First-principles data

Within HSE06, Au on Si's site in 4H-SiC [P63mc] (on the hexagonal site of Si, net spin 3 μB at charge 0 and 2 μB at charge -1) (remark: such values missed their lab check) is found to have a lattice relaxation energy in charge state 0, starting from the relaxed structure of charge state -1 of 0.26 eV, a Huang-Rhys parameter for charge state 0, from the relaxed geometry of charge state -1 of 5.7, a ħω_eff, charge state q = 0, along the 0/-1 configuration coordinate of 35 meV, a lattice relaxation energy in charge state -1, starting from the relaxed structure of charge state 0 of 0.26 eV, a Huang-Rhys parameter for charge state -1, from the relaxed geometry of charge state 0 of 5.6 and a ħω_eff, charge state q = -1, along the 0/-1 configuration coordinate of 36 meV.

Within B2GP-PLYP-D3(BJ)//ωB97X-D3(BJ), gaseous ZrCl4(C2H4) (name: tetrachloro(ethylene)zirconium) (remark: not checked against measurements) is found to have an ionisation energy (vertical) of 10.82 eV, a vertical first electron affinity of 1.04 eV, an adiabatic electron affinity EA_ad of 2.00 eV and an anion VDE of 3.22 eV.

Within B3LYP-D4/C-PCM with no outer waters, [AuCl₃(H₂O)](aq) (square planar, singlet) is found to have an O-H bond distance (most positive H) of 0.978 Å, a ZPVE of 76.5 kJ/mol and a CN(Au) of 4.

A Cl atom (in ClMoO2; bonded to Mo) of the adsorbed product of the step MoO2Cl2 → MoO2Cl* + Cl* on bare hexagonal La2O3(0001) (coverage 0.83 per nm²) was studied in r²SCAN ΔSCF on r²SCAN+rVV10 geometries (remark: not checked against measurements; the product may have lower forms), where its initial-state term of ΔEB(Cl 2p3/2) relative to Cl attached to Mo in MoO₂Cl₂ gas equals -2.70 eV.

The reaction Hf(OtBu)4 → C16H35HfO4* + H* (by C-H scission; Hf(OtBu)4 = tetrakis(tert-butoxo)hafnium) at a full inhibitor layer of pyridine (bound by pyridine → C5H4N* + ½ H2; 4.7 per nm²) on clean (110) facet of W (1.48 nm² cell) was studied in r²SCAN+rVV10 (remark: not checked against measurements; the inhibitors move aside, over an unknown barrier), where its energy of the transition state with respect to the separated reactants equals 2.08 eV, its activation barrier from the adsorbed state equals 3.03 eV, its ΔETS = ETS(with inhibitor) − ETS(without inhibitor), best site on each surface equals 4.99 eV and its reaction energy with the products still adsorbed, referenced to the separated reactants equals 1.57 eV.

The reaction O-[C5H13O2Si]* + HfCl4 → O-HfCl3* + [C5H13O2Si]Cl at a full inhibitor layer of trimethoxy(propyl)silane (bound by Si(nPr)(OMe)3 + H* → SiC5H13O2* + CH4O; 2.8 per nm²) on OH-terminated amorphous SiO₂ (4.1 OH nm⁻²) (1.45 nm² cell) was studied in r²SCAN+rVV10 (remark: one patch of a glass that a learned potential made; the slab has a lower form), where its interatomic distance between the reacting silicon and chlorine atoms at the transition state equals 3.20 Å, its interatomic distance between the reacting hafnium and oxygen atoms at the transition state equals 2.26 Å, its interatomic distance between the reacting silicon and oxygen atoms at the transition state equals 2.47 Å and its interatomic distance between the reacting hafnium and chlorine atoms at the transition state equals 2.46 Å.

Within r²SCAN+rVV10//rev-vdW-DF2, the reaction Ir(MeCp)(cod)(g) + 75/2 O3(g) → Ir(s) + 14 CO2(g) + 75/2 O2(g) + 19/2 H2O(g) (cod: 1,5-cyclooctadiene) (remark: this method missed its lab check, putting depositions too far uphill) is found to have an electronic energy change of the reaction, ΔE of -144.88 eV, a ΔG_rxn (200 °C, each gas at 1 bar) of -160.08 eV, a ΔG_rxn (300 °C, each gas at 1 bar) of -163.38 eV and a ΔG_rxn (400 °C, each gas at 1 bar) of -166.60 eV.

Within r²SCAN+rVV10, (Zn, Si)-codoped w-AlN with Zn on 8.33% and Si on 8.33% of cation sites ((0001) film at -3% biaxial strain, one quasi-random Al40Zn4Si4N48 cell) is found to have a mean Born effective charge of Al, ⊥ c of 2.55 e, a mean Z*33 of Al (3 ∥ c) of 2.68 e, a mean Born effective charge of Zn, ⊥ c of 1.65 e, a mean Z*33 of Zn (3 ∥ c) of 1.88 e, a mean Born effective charge of Si, ⊥ c of 3.08 e and a mean Z*33 of Si (3 ∥ c) of 3.33 e.